cubic SrAu$_5$ [F-43m] was studied in r2SCAN, where its electron-phonon coupling constant λ equals 0.474 and its electrons' mean free path at 300 K equals 7.273 nm.

cubic MgZrCuAg [F-43m] was studied in r2SCAN, where its electron-phonon coupling constant λ equals 0.293 and its electrons' mean free path at 300 K equals 8.427 nm.

AgCuZn2 [Pmmn] (on the lattice of PdCuZn2) was studied in r2SCAN, where its electron-phonon coupling constant λ equals 0.309 and its electrons' mean free path at 300 K equals 19.30 nm.

tetragonal NbSiAs [P4/nmm] (-1% biaxial strain parallel to (110)) was studied in r2SCAN, where its electron-phonon coupling constant λ equals 0.162 and its electrons' mean free path at 300 K equals 13.04 nm.

Within PBEsol, orthorhombic MoPd$_2$ [Cmcm] is found to have an electron-phonon coupling constant λ of 0.269 and an electrons' mean free path at 300 K of 8.552 nm.

Within r2SCAN, orthorhombic Hf$_3$NbCN$_3$ [Immm] is found to have an electron-phonon coupling constant λ of 0.975 and an electrons' mean free path at 300 K of 3.860 nm.

Within PBEsol, Ir2AlGa [Fm-3m] is found to have an electron-phonon coupling constant λ of 0.166 and an electrons' mean free path at 300 K of 34.01 nm.

Within r2SCAN, orthorhombic YRhPt [Imma] is found to have an electron-phonon coupling constant λ of 0.548 and an electrons' mean free path at 300 K of 3.611 nm.

Within r2SCAN, orthorhombic PdCuZn$_2$ [Pmmn] is found to have an electron-phonon coupling constant λ of 0.313 and an electrons' mean free path at 300 K of 15.31 nm.

monoclinic PtSi [C2/m] was studied in PBEsol, where its electron-phonon coupling constant λ equals 0.449 and its electrons' mean free path at 300 K equals 12.54 nm.

Within r2SCAN, Sr2PtP [Amm2] is found to have an electron-phonon coupling constant λ of 0.704 and an electrons' mean free path at 300 K of 2.802 nm.

cubic Y$_2$ZnAl [Fm-3m] was studied in r2SCAN, where its electron-phonon coupling constant λ equals 0.274 and its electrons' mean free path at 300 K equals 6.888 nm.

orthorhombic MgScNi [Cmcm] was studied in r2SCAN, where its electron-phonon coupling constant λ equals 0.366 and its electrons' mean free path at 300 K equals 5.843 nm.

cubic RhZnCu$_4$ [F-43m] (lattice parameters set to RhAuCu$_4$ values) was studied in PBEsol, where its electron-phonon coupling constant λ equals 0.353 and its electrons' mean free path at 300 K equals 6.822 nm.

Within PBEsol, orthorhombic LiAl$_3$ [Cmmm] is found to have an electron-phonon coupling constant λ of 0.508 and an electrons' mean free path at 300 K of 12.96 nm.

HfZrZn2 [P4/mmm] was studied in r2SCAN, where its electron-phonon coupling constant λ equals 0.092 and its electrons' mean free path at 300 K equals 20.98 nm.

ZrRhAl2 [Cmcm] was studied in r2SCAN, where its electron-phonon coupling constant λ equals 0.476 and its electrons' mean free path at 300 K equals 4.824 nm.

TiRu2IrAl2 [Cmmm] was studied in r2SCAN, where its electron-phonon coupling constant λ equals 0.158 and its electrons' mean free path at 300 K equals 22.33 nm.

Within PBEsol, WNi3 [Pm-3n] (remark: doubtful) is found to have an electron-phonon coupling constant λ of 0.196 and an electrons' mean free path at 300 K of 17.91 nm.

trigonal BaSi$_2$ (-2.25% biaxial strain parallel to (11-20)) was studied in PBEsol (remark: doubtful: two programs disagree under PBEsol), where its electron-phonon coupling constant λ equals 0.484.

Within PBEsol, Pt [Fm-3m] (+1% biaxial strain in the (110) plane) is found to have an electron-phonon coupling constant λ of 0.550 and an electrons' mean free path at 300 K of 5.765 nm. Experimentally, unstrained Pt (Fm-3m) has an electron–phonon coupling constant of 0.6 (empirical, from tunnelling, Tc and specific heat).

orthorhombic TaV$_2$Ge$_6$ [C222] was studied in r2SCAN, where its electron-phonon coupling constant λ equals 0.790 and its electrons' mean free path at 300 K equals 3.289 nm.

BaCd2 [Fd-3m] (on the lattice of BaIn2) was studied in PBEsol, where its electron-phonon coupling constant λ equals 1.423 and its electrons' mean free path at 300 K equals 1.696 nm.

cubic Li$_2$IrIn [F-43m] was studied in PBEsol, where its electron-phonon coupling constant λ equals 0.255 and its electrons' mean free path at 300 K equals 16.02 nm.